{"formula": "Mo2STe3", "sg": "P-6m2", "case": "neutral Mo vacancy (site 2 of 3), 36-atom cell", "xc": "r2SCAN+rVV10", "mean outward shift of the defect site's first shell of neighbours [Å]": -0.093, "largest shift of a host atom [Å]": 0.117}
{"formula": "rhombohedral ZnSb2Te", "sg": "R3m, rhombohedral", "case": "neutral antisite Zn on the Te sublattice, 28-atom supercell", "xc": "r2SCAN+D3(BJ)", "mean outward shift of the defect site's first shell of neighbours [Å]": 0.076, "largest shift of a host atom [Å]": 0.287}
{"formula": "rhombohedral NaLiSn2Br6", "sg": "R3, rhombohedral", "case": "neutral antisite Na on the Sn sublattice (site 1 of 2), 30-atom supercell", "xc": "DFT-PBEsol", "mean outward shift of the defect site's first shell of neighbours [Å]": 0.003, "largest shift of a host atom [Å]": 0.277}
{"formula": "monoclinic Ca2MnSnSe4", "sg": "P2/m, monoclinic", "case": "neutral Se vacancy (next to 3 Ca, 1 Mn and 2 Sn), 32-atom supercell", "xc": "DFT-HSE06", "mean outward shift of the defect site's first shell of neighbours [Å]": -0.045, "largest shift of a host atom [Å]": 0.390}
{"formula": "monoclinic CaCu4In8", "sg": "C2/m, monoclinic", "case": "neutral Cu vacancy, 26-atom supercell", "xc": "DFT-r2SCAN", "mean outward shift of the defect site's first shell of neighbours [Å]": -0.002, "largest shift of a host atom [Å]": 0.206}
{"formula": "tetragonal FePt2Ga", "sg": "I4/mmm, tetragonal", "case": "neutral antisite Pt on the Ga sublattice, 32-atom supercell", "xc": "DFT-PBEsol", "mean outward shift of the defect site's first shell of neighbours [Å]": 0.004, "largest shift of a host atom [Å]": 0.102}
{"formula": "orthorhombic KTi2F7", "sg": "Cmmm, orthorhombic", "case": "neutral F vacancy (site 1 of 3), 30-atom supercell", "xc": "DFT-r2SCAN", "mean outward shift of the defect site's first shell of neighbours [Å]": 0.060, "largest shift of a host atom [Å]": 0.162}
{"formula": "InGaSe2", "sg": "P3m1", "case": "neutral Se vacancy (site 4 of 4), 32-atom cell", "xc": "r2SCAN+D3(BJ)", "mean outward shift of the defect site's first shell of neighbours [Å]": -0.251, "largest shift of a host atom [Å]": 0.260}
{"formula": "rhombohedral Be2Zn5S4Se3", "sg": "R3m, rhombohedral", "case": "neutral Zn vacancy (site 4 of 5), 56-atom supercell", "xc": "DFT-r2SCAN", "mean outward shift of the defect site's first shell of neighbours [Å]": -0.136, "largest shift of a host atom [Å]": 0.145}
{"formula": "orthorhombic Pt5Ni2Si", "sg": "Pbam, orthorhombic", "case": "neutral antisite Si on the Ni sublattice, 32-atom supercell", "xc": "DFT-r2SCAN", "mean outward shift of the defect site's first shell of neighbours [Å]": -0.001, "largest shift of a host atom [Å]": 0.312}
{"formula": "tetragonal MgZr3Pd12", "sg": "P4/mmm, tetragonal", "case": "neutral Pd vacancy (site 1 of 5), 32-atom supercell", "xc": "DFT-r2SCAN", "mean outward shift of the defect site's first shell of neighbours [Å]": -0.017, "largest shift of a host atom [Å]": 0.031}
{"formula": "orthorhombic TiTaW2Co12", "sg": "Amm2, orthorhombic", "case": "neutral Co vacancy (site 2 of 6), 32-atom supercell", "xc": "DFT-r2SCAN", "mean outward shift of the defect site's first shell of neighbours [Å]": -0.008, "largest shift of a host atom [Å]": 0.096}
{"formula": "monoclinic NiCu7", "sg": "P2/m, monoclinic", "case": "neutral Cu vacancy (site 2 of 5), 32-atom supercell", "xc": "DFT-r2SCAN", "mean outward shift of the defect site's first shell of neighbours [Å]": -0.025, "largest shift of a host atom [Å]": 0.040}
{"formula": "InN", "sg": "I4/mmm", "case": "neutral N vacancy, under -2.4% of biaxial strain in the (001) plane, 32-atom cell", "xc": "DFT-PBEsol", "mean outward shift of the defect site's first shell of neighbours [Å]": 0.009, "largest shift of a host atom [Å]": 0.053}
{"formula": "trigonal Rh2Au3Zn4", "sg": "P-3m1, trigonal", "case": "neutral Au vacancy (next to 3 Au, 4 Rh and 7 Zn), 36-atom supercell", "xc": "DFT-r2SCAN", "mean outward shift of the defect site's first shell of neighbours [Å]": -0.117, "largest shift of a host atom [Å]": 0.301}
{"formula": "rhombohedral Ca2YAl9", "sg": "R-3m, rhombohedral", "case": "neutral Al vacancy (site 3 of 3), 48-atom supercell", "xc": "DFT-r2SCAN", "mean outward shift of the defect site's first shell of neighbours [Å]": -0.075, "largest shift of a host atom [Å]": 0.281}
{"formula": "trigonal HfNiCuIn", "sg": "P-3m1, trigonal", "case": "neutral antisite Cu on the Ni sublattice, 32-atom supercell", "xc": "DFT-r2SCAN", "mean outward shift of the defect site's first shell of neighbours [Å]": 0.018, "largest shift of a host atom [Å]": 0.091}
{"formula": "PbBi3Fe3TiO12", "sg": "P1", "case": "neutral Pb-on-Bi antisite (site 2 of 3), 40-atom cell", "xc": "DFT-HSE06", "remark": "not the ground state", "mean outward shift of the defect site's first shell of neighbours [Å]": 0.126, "largest shift of a host atom [Å]": 0.440}
{"formula": "cubic KRbU2O6", "sg": "Fm-3m, cubic", "case": "neutral Rb vacancy, 40-atom supercell", "xc": "DFT-PBEsol", "mean outward shift of the defect site's first shell of neighbours [Å]": 0.053, "largest shift of a host atom [Å]": 0.053}
{"formula": "rhombohedral BaSrRhGe", "sg": "R3m, rhombohedral", "case": "neutral Ba vacancy, 28-atom supercell", "xc": "DFT-r2SCAN", "mean outward shift of the defect site's first shell of neighbours [Å]": 0.028, "largest shift of a host atom [Å]": 0.148}
{"formula": "tetragonal YV2Al4", "sg": "I4/mmm, tetragonal", "case": "neutral Y vacancy, 28-atom supercell", "xc": "DFT-r2SCAN", "mean outward shift of the defect site's first shell of neighbours [Å]": -0.047, "largest shift of a host atom [Å]": 0.378}
{"formula": "PdAu7", "sg": "Fm-3m", "case": "neutral Pd vacancy, 32-atom cell", "xc": "DFT-r2SCAN", "mean outward shift of the defect site's first shell of neighbours [Å]": -0.031, "largest shift of a host atom [Å]": 0.031}
{"formula": "rock-salt lead selenide", "sg": "Fm-3m, cubic", "case": "neutral Se vacancy, 32-atom supercell", "xc": "DFT-r2SCAN", "mean outward shift of the defect site's first shell of neighbours [Å]": -0.080, "largest shift of a host atom [Å]": 0.080}
{"formula": "tetragonal UPTe", "sg": "I4/mmm, tetragonal", "case": "neutral antisite P on the Te sublattice, 30-atom supercell", "xc": "DFT-PBEsol", "mean outward shift of the defect site's first shell of neighbours [Å]": -0.016, "largest shift of a host atom [Å]": 0.123}